DFT results

Formula  System  Theory  Remark  Stable charge with the Fermi level at the VBM of GaAs [e]  Stable charge with the Fermi level at the CBM of GaAs [e]
As vacancy near the interface of pseudomorphic Al0.25Ga0.75As on GaAs(001)  0.7 Å into the GaAs from interface 1, site bonded to 4 Ga  HISS  one site in one model; shallow levels aren't counted; the defect moves or rebonds away from this site  3  -3
As vacancy complexed with 2 F near the Al2O3/As-terminated GaAs(001) heterointerface  0.7 Å inside the GaAs from interface 1, where its top As-terminated (001) surface meets Al2O3  HISS  one site in one model; shallow levels aren't counted; includes a wider rearrangement of the stack; the defect moves or rebonds away from this site  1  -1